First-principles data

With r2SCAN meta-GGA, we obtain for ordered Hf$_{0.2}$Zr$_{0.8}$N (I4/mmm, No. 139) (+2.25% isotropic strain within the (110) plane) a strain perpendicular to the (110) plane of -0.902 %.